{"compound": "the transition state of the gas-phase protolysis IrHF5 + H2 → IrH2F4 + HF", "system": "doublet path, step 1 of 2", "method": "ωB97X-D3(BJ)", "absolute value of the imaginary frequency [cm^-1]": 1715, "net charge of the first reactant fragment from Hirshfeld population analysis [e]": -0.16, "spin density summed over the first reactant's atoms": 0.57}
{"compound": "the transition state of the gas-phase protolysis Ti(N(CH3)2)4 + (CH3)2NNH2 → Ti(CH3N(CH3)NH)(N(CH3)2)3 + HN(CH3)2", "system": "singlet path", "method": "ωB97X-D3(BJ)", "absolute value of the imaginary frequency [cm^-1]": 1168, "net charge of the first reactant fragment from Hirshfeld population analysis [e]": -0.12}
{"compound": "the transition state of the gas-phase addition WOF4 + SiH3N(CH3)2 → W(N(CH3)2)(SiH3O)F4", "system": "singlet path", "method": "ωB97X-D3(BJ)", "absolute value of the imaginary frequency [cm^-1]": 123, "net charge of the first reactant fragment from Hirshfeld population analysis [e]": -0.05}
{"compound": "the transition state of the gas-phase reaction Ru(cyclo[CHCHCHCHN])(EtCp) + SiH(OSiH3)3 → RuH(cyclo[CHCHCHCHN]) + Si(OSiH3)3(cyclo[C(CH2CH3)CHCHCHCH])", "system": "singlet path, step 1 of 2; second reactant: a molecular model of a hydride; surface modeled: silica", "method": "ωB97X-D3(BJ)", "absolute value of the imaginary frequency [cm^-1]": 127, "length of the additional Ru-Si bond between the two reactants [Å]": 3.05, "Mayer bond index of the additional Ru–Si bond joining the two reactants": 0.18, "net charge of the first reactant fragment from Hirshfeld population analysis [e]": 0.14}
{"compound": "the transition state of the gas-phase silylation SiBr4 + SiHCl3 → SiBr3SiCl3 + HBr", "system": "singlet path", "method": "ωB97X-D3(BJ)", "absolute value of the imaginary frequency [cm^-1]": 966, "length of the additional Si-H bond between the two reactants [Å]": 1.68, "Mayer bond index of the additional Si–H bond joining the two reactants": 0.31, "length of the additional Br-Si bond between the two reactants [Å]": 3.52, "Mayer bond index of the additional Br–Si bond joining the two reactants": 0.13, "net charge of the first reactant fragment from Hirshfeld population analysis [e]": -0.13}
{"compound": "transition structure for gas-phase ligand exchange, ReCl5 + SiH3N(CH3)2 → Re(N(CH3)2)Cl4 + SiH3Cl", "system": "triplet pathway", "method": "ωB97X-D3(BJ)", "absolute value of the imaginary frequency [cm^-1]": 128, "net charge of the first reactant fragment from Hirshfeld population analysis [e]": -0.04, "spin density summed over the first reactant's atoms": 1.97}
{"compound": "the transition state of the gas-phase protolysis SnH(CH3)3 + H2 → SnH2(CH3)2 + CH4", "system": "singlet path", "method": "ωB97X-D3(BJ)", "absolute value of the imaginary frequency [cm^-1]": 1871, "length of the additional Sn-H bond between the two reactants [Å]": 1.94, "Mayer bond index of the additional Sn–H bond joining the two reactants": 0.25, "net charge of the first reactant fragment from Hirshfeld population analysis [e]": 0.13}
{"compound": "first transition state in the aqueous cleavage of the Ga-O bond of Ga(OH)2(H2O)-OZn(OH)(H2O)2 (a cluster model of an oxide of In, Ga, Zn or Sn, such as IGZO or ITO) by HF with H3O⁺", "system": "3 further explicit waters, etchant at 1 mol/L, its parts already together, a path on which the metal first binds the new group; at this point: Ga-F forms", "method": "B3LYP-D4/C-PCM", "absolute value of the imaginary frequency [cm^-1]": 104, "forming Ga–F bond distance [Å]": 2.579}
{"compound": "TS(IrCl3 + CH3OH → IrH(CH3O)Cl3, gas-phase oxidative addition)", "system": "triplet pathway", "method": "ωB97X-D3(BJ)", "absolute value of the imaginary frequency [cm^-1]": 1367, "net charge of the first reactant fragment from Hirshfeld population analysis [e]": -0.12, "spin density summed over the first reactant's atoms": 1.73}
{"compound": "transition state for gas-phase ligand exchange between TiF4 and BBr3 to give TiBrF3 and BBr2F", "system": "singlet reaction channel", "method": "ωB97X-D3(BJ)", "absolute value of the imaginary frequency [cm^-1]": 226, "net charge of the first reactant fragment from Hirshfeld population analysis [e]": -0.04}
{"compound": "transition state for gas-phase ligand exchange between WHBr4 and SiH4 to give WH2Br3 and SiH3Br", "system": "doublet pathway", "method": "ωB97X-V", "absolute value of the imaginary frequency [cm^-1]": 201, "length of the additional W-Si bond between the two reactants [Å]": 3.13, "Mayer bond index of the additional W–Si bond joining the two reactants": 0.23, "net charge of the first reactant fragment from Hirshfeld population analysis [e]": -0.05, "spin density summed over the first reactant's atoms": 0.99}
{"compound": "transition structure for gas-phase ligand exchange, Nb(CH3)3Cl2 + SiH3N(CH3)2 → Nb(N(CH3)2)(CH3)2Cl2 + SiH3CH3", "system": "singlet reaction channel", "method": "ωB97X-D3(BJ)", "absolute value of the imaginary frequency [cm^-1]": 249, "length of the additional Nb-Si bond between the two reactants [Å]": 2.68, "Mayer bond index of the additional Nb–Si bond joining the two reactants": 0.36, "length of the additional Nb-H bond between the two reactants [Å]": 2.08, "Mayer bond index of the additional Nb–H bond joining the two reactants": 0.25, "net charge of the first reactant fragment from Hirshfeld population analysis [e]": -0.09}
{"compound": "transition state of the gas-phase addition MoO2(acac)2 + BCl3 → MoO(BCl2O)(acac)2Cl", "system": "singlet path, step 2 of 2; acac: acetylacetonate", "method": "ωB97X-D3(BJ)", "absolute value of the imaginary frequency [cm^-1]": 212, "net charge of the first reactant fragment from Hirshfeld population analysis [e]": 0.26}
{"compound": "the transition state of the gas-phase reaction Hf(MeCp)2(CH3)2 + SiH(NH2)3 → HfH(MeCp)(CH3)2 + Si(NH2)3(cyclo[C(CH3)CHCHCHCH])", "system": "singlet path; second reactant: a molecular model of a hydride on nitride; surface modeled: silicon nitride", "method": "ωB97X-D3(BJ)", "remark": "another of the model's groups binds in the highest saddle, which may lie too low", "absolute value of the imaginary frequency [cm^-1]": 119, "length of the additional Hf-Si bond between the two reactants [Å]": 2.97, "Mayer bond index of the additional Hf–Si bond joining the two reactants": 0.30, "length of the additional Hf-N bond between the two reactants [Å]": 2.30, "Mayer bond index of the additional Hf–N bond joining the two reactants": 0.51, "net charge of the first reactant fragment from Hirshfeld population analysis [e]": -0.03}
{"compound": "gas-phase abstraction TS connecting the reactants SiH(CH3)3 + CH3 to the products SiH(CH2)(CH3)2 + CH4", "system": "doublet pathway", "method": "ωB97X-D3(BJ)", "absolute value of the imaginary frequency [cm^-1]": 1802, "net charge of the first reactant fragment from Hirshfeld population analysis [e]": 0.01, "spin density summed over the first reactant's atoms": 0.49}
{"compound": "the transition state of the gas-phase ligand exchange Co(CH2CHCH2)(CO)3 + SiCl4 → CoCl(CO)3 + SiCl3CH2CHCH2", "system": "singlet path, step 2 of 2", "method": "ωB97X-V", "absolute value of the imaginary frequency [cm^-1]": 163, "length of the additional Co-Si bond between the two reactants [Å]": 2.53, "Mayer bond index of the additional Co–Si bond joining the two reactants": 0.37, "net charge of the first reactant fragment from Hirshfeld population analysis [e]": 0.27}